DFT results

Crystal & Space group & Theory & N_5d(E$_{F}$) of Hf in states/(eV·Hf atom) & N_4d(E$_{F}$) of Pd in states/(eV·Pd atom) & N_5s(E$_{F}$) of In in states/(eV·In atom) & N_5p(E$_{F}$) of In in states/(eV·In atom) \\
\hline
InPd$_{2}$Hf$_{2}$ & P4/mbm & r²SCAN & 0.70 & 0.14 & 0.022 & 0.27 \\